DFT results

PBEsol gives orthorhombic ordered TaAs0.5P0.5 (Imm2, No. 44) (biaxially strained by +0.8% in the (100) plane) a volume of 16.4 Å³/atom.
r²SCAN gives Ag2Cl3 (R-3c) a volume of 22.9 Å³/atom.